{"compound": "klockmannite CuSe", "space_group": "P63/mmc", "system": "-2% uniaxial strain along [0001]", "method": "GGA-PBEsol", "avg. transverse strain ε_T [%]": 0.295}
{"compound": "wurtzite ZnO", "space_group": "P63mc", "system": "-1.5% uniaxial strain along [11-20]", "method": "GGA-PBEsol", "avg. transverse strain ε_T [%]": 0.544}
{"compound": "GeSnC2", "space_group": "R3m", "system": "+2.4% uniaxial strain along [0001]", "method": "GGA-PBE", "avg. transverse strain ε_T [%]": -0.217}
{"compound": "TiVO4", "space_group": "I-4m2", "system": "-2.4% uniaxial strain along [001]", "method": "GGA-PBE", "avg. transverse strain ε_T [%]": 0.651}
{"compound": "zinc tin nitride", "space_group": "P-6m2", "system": "+1% uniaxial strain along [1-100]", "method": "GGA-PBEsol", "avg. transverse strain ε_T [%]": -0.361}
{"compound": "Hf2W2C3", "space_group": "R-3m", "system": "+0.5% uniaxial strain along [0001]", "method": "GGA-PBE", "avg. transverse strain ε_T [%]": -0.100}
{"compound": "Pt3S2Se4", "space_group": "P-3m1", "system": "-0.75% uniaxial strain along [11-20]", "method": "PBE+D3(BJ)", "avg. transverse strain ε_T [%]": 0.315}
{"compound": "boron phosphide", "space_group": "P63/mmc", "system": "-1% uniaxial strain along [1-100]", "method": "rev-vdW-DF2", "avg. transverse strain ε_T [%]": 0.112}